First-principles data

With DFT-r2SCAN, we obtain for the 197Au Mössbauer spectrum of Zr3Au2Al (space group Fd-3m, No. 227) a Mössbauer quadrupole splitting of gold of 1.41 mm/s, an EFG tensor eigenvalue V_zz for Au of 13.3 ×10²¹ V/m² and a quadrupole asymmetry parameter for gold of 0.00.
With DFT-r2SCAN, we obtain for the 193Ir Mössbauer spectrum of IrPd2Pt3 (space group C2/m, No. 12) a Mössbauer quadrupole splitting of iridium of -0.45 mm/s, an EFG tensor eigenvalue V_zz for Ir of -2.91 ×10²¹ V/m² and a quadrupole asymmetry parameter for iridium of 0.04.